At the PBEsol level, Pb2ZrSnO6 in Amm2, No. 38 ((001) in-plane biaxial strain of -2%) shows a maximum first-shell bond length around tin of 2.185 Å and an out-of-plane strain normal to (001) of 2.401 %.
According to PBEsol, Hf2SnGeO8 in Cmmm, No. 65 has a maximum first-shell bond length around tin of 2.098 Å.
At the PBEsol level, Sr3Al2Sn2 in Immm, No. 71 ((001) in-plane biaxial strain of +3%) shows a maximum first-shell bond length around tin of 2.747 Å and an out-of-plane strain normal to (001) of -1.425 %.
At the PBE level, HfSnS4 in Imma (-2.25% biaxial strain in the (010) plane) shows a maximum first-shell bond length around tin of 2.629 Å and an out-of-plane strain normal to (010) of 1.279 %.
According to r2SCAN, SnPbZrNbO6 in Imm2, No. 44 (uniaxial strain ε = -1.5% along [100]) has a maximum first-shell bond length around tin of 2.378 Å and a mean strain normal to the load axis of 0.658 %.
According to PBEsol, Sn3GeO8 in Cmmm, No. 65 (uniaxial strain ε = -1% along [010]) has a maximum first-shell bond length around tin of 2.082 Å and a mean strain normal to the load axis of 0.115 %.
According to PBE, SnSiO4 in Cmmm (at 8 GPa) has a maximum first-shell bond length around tin of 2.068 Å and a ΔV/V0 of -3.305 %.
According to PBEsol, Ag3Cu3Sn2 in Pm, No. 6 ((001) in-plane biaxial strain of -1.5%) has a maximum first-shell bond length around tin of 2.977 Å and an out-of-plane strain normal to (001) of 1.744 %.
According to rev-vdW-DF2, SnPtSe4 in P2/c, No. 13 (uniaxial strain ε = -2.4% along [010]) has a maximum first-shell bond length around tin of 2.758 Å and a mean strain normal to the load axis of 1.453 %.
At the PBE level, Pt3Cd3SnSb in Pm (+1% biaxial strain in the (100) plane) shows a maximum first-shell bond length around tin of 2.803 Å and an out-of-plane strain normal to (100) of -1.206 %.
At the rev-vdW-DF2 level, β-SnF2 in P212121 (-1% uniaxial strain along [100]) shows a maximum first-shell bond length around tin of 2.377 Å and a mean strain normal to the load axis of 0.270 %.
At the rev-vdW-DF2 level, Sn4SSe3 in Pm (+2% uniaxial strain along [001]) shows a maximum first-shell bond length around tin of 2.828 Å and a mean strain normal to the load axis of -0.329 %.
According to rev-vdW-DF2, SnGe3Se2Te2 in Pm, No. 6 ((001) in-plane biaxial strain of -1%) has a maximum first-shell bond length around tin of 2.827 Å and an out-of-plane strain normal to (001) of 0.601 %.
At the r2SCAN level, AgCu4NiSn2 in Pm, No. 6 ((010) in-plane biaxial strain of +1.6%) shows a maximum first-shell bond length around tin of 3.068 Å and an out-of-plane strain normal to (010) of -1.557 %.
According to PBEsol, SnGeO4 in Cmmm, No. 65 ((001) in-plane biaxial strain of +3%) has a maximum first-shell bond length around tin of 2.151 Å and an out-of-plane strain normal to (001) of -1.836 %.
At the PBE level, HfSn3O8 in Cmmm, No. 65 ((001) in-plane biaxial strain of -1%) shows a maximum first-shell bond length around tin of 2.099 Å and an out-of-plane strain normal to (001) of 0.714 %.
At the rev-vdW-DF2 level, β-tin monoselenide ((010) in-plane biaxial strain of +1.6%) shows a maximum first-shell bond length around tin of 3.070 Å and an out-of-plane strain normal to (010) of -0.354 %.
According to rev-vdW-DF2, SnGe7S2Se6 in Pm, No. 6 ((001) in-plane biaxial strain of -0.8%) has a maximum first-shell bond length around tin of 2.770 Å and an out-of-plane strain normal to (001) of 0.275 %.
At the r2SCAN level, Na4SnO3 in Cc, No. 9 ((100) in-plane biaxial strain of -2.4%) shows a maximum first-shell bond length around tin of 2.035 Å and an out-of-plane strain normal to (100) of 1.499 %.
According to PBEsol, Sn2GeSi3N8 in Pm, No. 6 ((001) in-plane biaxial strain of +1.2%) has a maximum first-shell bond length around tin of 2.054 Å and an out-of-plane strain normal to (001) of -0.926 %.
At the PBEsol level, Ba3Ti2SnO9 in Pmm2, No. 25 (uniaxial strain ε = +3% along [010]) shows a maximum first-shell bond length around tin of 2.166 Å and a mean strain normal to the load axis of -0.846 %.
At the r2SCAN+D3(BJ) level, H12CuSnN2O6 in P-1, No. 2 shows a maximum first-shell bond length around tin of 2.094 Å.
According to PBE, SnGe in Imm2, No. 44 ((001) in-plane biaxial strain of +1%) has a maximum first-shell bond length around tin of 2.875 Å and an out-of-plane strain normal to (001) of -0.861 %.
At the PBEsol level, Cu6AlSn in Pmm2, No. 25 shows a maximum first-shell bond length around tin of 2.689 Å.
According to PBE, Ni3Cu3Sn2 in Pm, No. 6 (uniaxial strain ε = -3% along [001]) has a maximum first-shell bond length around tin of 2.776 Å and a mean strain normal to the load axis of 0.977 %.
According to PBEsol, CsSnClI2 in Pmmm, No. 47 has a maximum first-shell bond length around tin of 2.717 Å.
According to PBE, Ni3Sn4 in C2/m (+1% biaxial strain in the (001) plane) has a maximum first-shell bond length around tin of 3.006 Å and an out-of-plane strain normal to (001) of -0.865 %.
At the PBEsol level, SnSi4Ge5 in Cm, No. 8 (uniaxial strain ε = -1.5% along [010]) shows a maximum first-shell bond length around tin of 2.621 Å.
According to PBEsol, Pb2HfSnO6 in Pmm2, No. 25 (uniaxial strain ε = -0.8% along [100]) has a maximum first-shell bond length around tin of 2.150 Å and a mean strain normal to the load axis of 0.213 %.
At the PBEsol level, η-AuSn4 in Ccce, No. 68 shows a maximum first-shell bond length around tin of 3.026 Å.
According to PBEsol, Ag2CuSn in Pmm2, No. 25 ((001) in-plane biaxial strain of +1.6%) has a maximum first-shell bond length around tin of 2.997 Å and an out-of-plane strain normal to (001) of -1.920 %.
At the rev-vdW-DF2 level, SnGeO2 in Cmc21, No. 36 (at a pressure of 1 GPa) shows a maximum first-shell bond length around tin of 2.453 Å and a ΔV/V0 of -3.377 %.